La$_3$ZrN$_4$ (Cmmm); r²SCAN; density of states at the Fermi energy 0.19 per eV per atom
YFe5 (F-43m); r²SCAN; density of states at the Fermi energy 1.13 per eV per atom
LaNiPdZn (R3m); r²SCAN; density of states at the Fermi energy 0.49 per eV per atom
Zr$_2$TaGe$_2$ (P4/mbm); r²SCAN; density of states at the Fermi energy 0.35 per eV per atom
Y$_2$PdZn$_2$ (C2/m); r²SCAN; density of states at the Fermi energy 0.62 per eV per atom
Zr$_5$Ru$_4$Zn (P4/mmm); r²SCAN; density of states at the Fermi energy 0.19 per eV per atom
Ca$_2$RhPtZn (Imm2); r²SCAN; density of states at the Fermi energy 0.34 per eV per atom
Zn$_2$GaAl$_3$ (P6$_3$/mmc); r²SCAN; density of states at the Fermi energy 0.31 per eV per atom
MoPd$_6$Ag (P4/mmm); r²SCAN; density of states at the Fermi energy 0.55 per eV per atom
Ti$_4$AlGeC$_2$ (P$\bar{6}$m2); r²SCAN; density of states at the Fermi energy 0.38 per eV per atom
BaPdAl$_9$ (P6$_3$/mmc); r²SCAN; density of states at the Fermi energy 0.28 per eV per atom
Ti3Pd4P4 (Pm); r²SCAN; density of states at the Fermi energy 0.19 per eV per atom
NpSi$_3$ (Pm$\bar{3}$m); r²SCAN; density of states at the Fermi energy 0.48 per eV per atom
Mn$_6$Fe$_7$ (R$\bar{3}$m); r²SCAN; density of states at the Fermi energy 0.52 per eV per atom
Sc$_3$PdGa$_3$ (C2/m); r²SCAN; density of states at the Fermi energy 0.49 per eV per atom
La$_6$SiSb$_2$S$_3$ (C2/m); r2SCAN+rVV10; density of states at the Fermi energy 0.36 per eV per atom
Y$_3$HfCo$_8$ (R3m); r²SCAN; density of states at the Fermi energy 0.73 per eV per atom
La2Rh4SbAs3 (P-4m2); r²SCAN; density of states at the Fermi energy 0.53 per eV per atom
Sc$_3$MgRh (C2/m); r²SCAN; density of states at the Fermi energy 0.66 per eV per atom
La$_4$Ge$_2$As (I$\bar{4}$2d); r²SCAN; density of states at the Fermi energy 0.87 per eV per atom
Ni$_2$Pd$_4$As$_3$ (Amm2); r²SCAN; density of states at the Fermi energy 0.60 per eV per atom
Y$_6$In$_5$Ga (Cmmm); r²SCAN; density of states at the Fermi energy 0.48 per eV per atom
BaSr$_3$Al$_8$ (R3m); r²SCAN; density of states at the Fermi energy 0.49 per eV per atom
SrAgInSn$_2$ (I$\bar{4}$m2); r²SCAN; density of states at the Fermi energy 0.27 per eV per atom